Calculated properties

PET-MAD-S 1.6 (machine-learned potential) gives zinc-blende Sn$_{0.5}$Ge$_{0.5}$ a Hill-averaged shear modulus G$_{H}$ of 20.51 GPa, an aggregate Young's modulus Y (VRH) of 54.05 GPa, an elastic constant C$_{11}$ of 67.65 GPa, an elastic constant C$_{12}$ of 40.28 GPa and an elastic constant C$_{44}$ of 26.91 GPa.
SevenNet-l3i5+D3(BJ) (machine-learned potential) gives lead scandium niobate (Pb$_{2}$ScNbO$_{6}$) [Amm2, orthorhombic] a Hill-averaged shear modulus G$_{H}$ of 43.86 GPa, an aggregate Young's modulus Y (VRH) of 115.5 GPa, a Voigt-Reuss-Hill Poisson ratio ν$_{VRH}$ of 0.317, a polycrystalline P-wave velocity of 4.620 km/s, an isotropic aggregate V$_{S}$ of 2.392 km/s and a Debye temperature from elastic wave velocities of 330.4 K.
MACE-MPA-0 (machine-learned potential) gives Nb$_{3}$HfO$_{8}$ [Imm2, orthorhombic] a Hill-averaged shear modulus G$_{H}$ of 76.97 GPa, an aggregate Young's modulus Y (VRH) of 206.1 GPa, a maximum zone-centre phonon frequency ω$_{max}$ of the modelled cell of 681.7 cm-1, a total-energy difference E − E(ordered Cmmm) of -10.62 meV atom⁻¹, a Voigt-Reuss-Hill Poisson ratio ν$_{VRH}$ of 0.339 and a polycrystalline P-wave velocity of 6.959 km/s.
SevenNet-0 (machine-learned potential) predicts that hafnium nitride (HfN) [P6$_{3}$/mmc, hexagonal] has a Hill-averaged shear modulus G$_{H}$ of 108.5 GPa, an aggregate Young's modulus Y (VRH) of 287.4 GPa, an energy difference ΔE vs. the rock salt (B1) structure of 18.89 meV atom⁻¹, a Voigt-Reuss-Hill Poisson ratio ν$_{VRH}$ of 0.325, a polycrystalline P-wave velocity of 5.528 km/s and an isotropic aggregate V$_{S}$ of 2.818 km/s. Measurements on HfN (Fm-3m) find a Young's modulus of 420 GPa (ceramic, 298 K, stoichiometric, porosity unknown). Measurements on HfN (cubic, Fm-3m) find a shear modulus of 202 GPa and a Poisson's ratio of 0.25.
PET-OMat-S (machine-learned potential) gives NbOTe [Pmn2$_{1}$, orthorhombic] a Hill-averaged shear modulus G$_{H}$ of 33.41 GPa and an aggregate Young's modulus Y (VRH) of 89.38 GPa.
GFN1-xTB (tight binding) predicts that hexagonal diamond Si [P63/mmc] has a Hill-averaged shear modulus G$_{H}$ of 44.79 GPa, an aggregate Young's modulus Y (VRH) of 113.9 GPa, an elastic constant C$_{11}$ of 150.7 GPa, an elastic constant C$_{12}$ of 53.47 GPa, an elastic constant C$_{13}$ of 41.73 GPa and an elastic constant C$_{33}$ of 171.1 GPa. Measurements on Si (Fd-3m) find a shear modulus of 66.6 GPa (isotropic aggregate from single-crystal elastic constants) and a Young's modulus of 162 GPa.
PET-OMAD-S+D3(BJ) (machine-learned potential) predicts that ZrTiI8 [P2] has a Hill-averaged shear modulus G$_{H}$ of 10.75 GPa and an aggregate Young's modulus Y (VRH) of 27.03 GPa.
SevenNet-0 (machine-learned potential) predicts that CsTlPb$_{2}$F$_{6}$ [R3, rhombohedral] has a Hill-averaged shear modulus G$_{H}$ of 9.59 GPa, an aggregate Young's modulus Y (VRH) of 25.86 GPa, an elastic constant C$_{11}$ of 45.32 GPa, an elastic constant C$_{12}$ of 29.29 GPa, an elastic constant C$_{13}$ of 21.25 GPa and an elastic constant C$_{33}$ of 30.70 GPa.
PBE+D3 gives defect chalcopyrite cadmium gallium telluride a Hill-averaged shear modulus G$_{H}$ of 15.73 GPa, an aggregate Young's modulus Y (VRH) of 39.84 GPa, an elastic constant C$_{11}$ of 41.32 GPa, an elastic constant C$_{12}$ of 17.38 GPa and an elastic constant C$_{13}$ of 24.07 GPa.
PET-OMat-S (machine-learned potential) predicts that palladium ditelluride (PdTe$_{2}$) [Pa$\bar{3}$, cubic] has a Hill-averaged shear modulus G$_{H}$ of 18.84 GPa, an aggregate Young's modulus Y (VRH) of 51.58 GPa, an elastic constant C$_{11}$ of 95.34 GPa, an elastic constant C$_{12}$ of 50.38 GPa, an elastic constant C$_{44}$ of 16.75 GPa and a Voigt-Reuss-Hill Poisson ratio ν$_{VRH}$ of 0.368.
GGA-PBE gives Mg2CdPCl3 [P4/mmm] a Hill-averaged shear modulus G$_{H}$ of 29.93 GPa, an aggregate Young's modulus Y (VRH) of 75.46 GPa, an elastic constant C$_{11}$ of 92.32 GPa, an elastic constant C$_{12}$ of 24.21 GPa, an elastic constant C$_{13}$ of 33.29 GPa and an elastic constant C$_{33}$ of 110.3 GPa.
PET-OMat-S (machine-learned potential) predicts that Pt$_{3}$PdGe$_{2}$Si$_{2}$ [Pm, monoclinic] has a Hill-averaged shear modulus G$_{H}$ of 52.18 GPa, an aggregate Young's modulus Y (VRH) of 140.4 GPa, a Voigt-Reuss-Hill Poisson ratio ν$_{VRH}$ of 0.346, a polycrystalline P-wave velocity of 4.370 km/s, an isotropic aggregate V$_{S}$ of 2.123 km/s and a Debye temperature from elastic wave velocities of 281.8 K.
PET-MAD-S 1.6 (machine-learned potential) gives LiAgCl$_{2}$ [R$\bar{3}$m, rhombohedral] a Hill-averaged shear modulus G$_{H}$ of 14.42 GPa, an aggregate Young's modulus Y (VRH) of 38.53 GPa, an elastic constant C$_{11}$ of 54.85 GPa, an elastic constant C$_{12}$ of 26.30 GPa, an elastic constant C$_{13}$ of 31.79 GPa and an elastic constant C$_{33}$ of 66.16 GPa.
PET-OMat-S (machine-learned potential) predicts that Ti$_{4}$SiN$_{3}$ [P6$_{3}$/mmc, hexagonal] has a Hill-averaged shear modulus G$_{H}$ of 127.5 GPa, an aggregate Young's modulus Y (VRH) of 320.8 GPa, an elastic constant C$_{11}$ of 368.7 GPa, an elastic constant C$_{12}$ of 134.4 GPa, an elastic constant C$_{13}$ of 154.1 GPa and an elastic constant C$_{33}$ of 362.2 GPa.
MACE-MPA-0 (machine-learned potential) gives LuYAl2O6 [P4/mmm] a Hill-averaged shear modulus G$_{H}$ of 136.4 GPa, an aggregate Young's modulus Y (VRH) of 332.3 GPa, an elastic constant C$_{11}$ of 365.7 GPa, an elastic constant C$_{12}$ of 113.0 GPa, an elastic constant C$_{13}$ of 111.2 GPa and an elastic constant C$_{33}$ of 368.5 GPa.
PET-OMat-S (machine-learned potential) predicts that ordered Sc$_{0.5}$In$_{0.25}$Al$_{0.25}$N [P3m1, trigonal] has a Hill-averaged shear modulus G$_{H}$ of 53.97 GPa, an aggregate Young's modulus Y (VRH) of 143.5 GPa, an elastic constant C$_{11}$ of 227.1 GPa, an elastic constant C$_{12}$ of 111.5 GPa, an elastic constant C$_{13}$ of 107.6 GPa and an elastic constant C$_{33}$ of 170.5 GPa.
SevenNet-0 (machine-learned potential) gives Y$_{3}$Ir$_{2}$Ga$_{2}$Sb$_{2}$ [C2/m, monoclinic] a Hill-averaged shear modulus G$_{H}$ of 21.95 GPa, an aggregate Young's modulus Y (VRH) of 60.47 GPa, a Voigt-Reuss-Hill Poisson ratio ν$_{VRH}$ of 0.377, a polycrystalline P-wave velocity of 3.539 km/s, an isotropic aggregate V$_{S}$ of 1.570 km/s and a Debye temperature from elastic wave velocities of 189.9 K.
MACE-MPA-0+D3(BJ) (machine-learned potential) predicts that LiBiI$_{4}$ [C2/m, monoclinic] has a Hill-averaged shear modulus G$_{H}$ of 8.22 GPa, an aggregate Young's modulus Y (VRH) of 20.64 GPa and a Voigt-Reuss-Hill Poisson ratio ν$_{VRH}$ of 0.256.
PET-OMat-S (machine-learned potential) gives ordered W$_{0.5}$Mo$_{0.5}$N [Pmm2, orthorhombic] a Hill-averaged shear modulus G$_{H}$ of 133.5 GPa and an aggregate Young's modulus Y (VRH) of 355.7 GPa.
PET-OMat-S (machine-learned potential) gives Al$_{3}$NAs$_{2}$ [I$\bar{4}$m2, tetragonal] a Hill-averaged shear modulus G$_{H}$ of 54.26 GPa, an aggregate Young's modulus Y (VRH) of 135.7 GPa, an elastic constant C$_{11}$ of 179.2 GPa, an elastic constant C$_{12}$ of 42.51 GPa, an elastic constant C$_{13}$ of 65.85 GPa and an elastic constant C$_{33}$ of 116.7 GPa.
PET-MAD-S 1.6 (machine-learned potential) gives ordered KBeAs$_{0.5}$Sb$_{0.5}$ [P$\bar{6}$m2, hexagonal] a Hill-averaged shear modulus G$_{H}$ of 27.93 GPa, an aggregate Young's modulus Y (VRH) of 66.93 GPa, an elastic constant C$_{11}$ of 105.9 GPa, an elastic constant C$_{12}$ of 25.52 GPa, an elastic constant C$_{13}$ of 8.28 GPa and an elastic constant C$_{33}$ of 57.04 GPa.
GGA-PBEsol predicts that Sr2HfPbO6 [P4/mmm] (at 6 GPa) has a Hill-averaged shear modulus G$_{H}$ of 87.28 GPa, an aggregate Young's modulus Y (VRH) of 225.1 GPa, an elastic constant C$_{11}$ of 290.9 GPa, an elastic constant C$_{12}$ of 155.5 GPa and an elastic constant C$_{13}$ of 88.87 GPa.
PET-OMat-S (machine-learned potential) predicts that SnSi$_{5}$ [Imm2, orthorhombic] has a Hill-averaged shear modulus G$_{H}$ of 48.77 GPa and an aggregate Young's modulus Y (VRH) of 120.4 GPa.
SevenNet-0 (machine-learned potential) predicts that Ta2GaAl [Pmmm] (remark: doubtful: it relaxed to a cell whose proportions differ from the given one's by over 8%) has a Hill-averaged shear modulus G$_{H}$ of 28.78 GPa, an aggregate Young's modulus Y (VRH) of 81.37 GPa, a Voigt-Reuss-Hill Poisson ratio ν$_{VRH}$ of 0.413, a polycrystalline P-wave velocity of 4.121 km/s, an isotropic aggregate V$_{S}$ of 1.583 km/s and a Debye temperature from elastic wave velocities of 209.6 K.